DFT (r2SCAN) predicts that an O vacancy near the amorphous Al2O3/β-Ga2O3(-201) interface (1.1 Å into the amorphous Al2O3 from interface 1, at a site bonded to 3 Al, Fermi level at the VBM of β-Ga2O3, against O2 molecules) (remark: one site in one model; not checked against measurements) has a formation energy for a defect charge of +1 of 4.35 eV and a formation energy for a defect charge of 0 of 6.87 eV.